Simulation summary

| crystal | space group | method | free-carrier plasma frequency [eV] | square root of the mean-square Fermi velocity [×10⁵ m/s] | product of electrical resistivity ρ and carrier mean free path λ [×10⁻¹⁶ Ω m²] | lowest free-carrier plasma energy [eV] | ħω_p (max) [eV] | product of resistivity and electron mean free path along the most favourable axis [×10⁻¹⁶ Ω m²] |
|---|---|---|---|---|---|---|---|---|
| Sc₂CoSi₂ | #12 | r²SCAN | 2.31 | 2.44 | 24.8 | 1.74 | 2.54 | 19.8 |
| Ba₂Pd₃AuGe₄ | #115 | r²SCAN | 4.29 | 5.49 | 15.5 | 2.50 | 4.94 | 11.6 |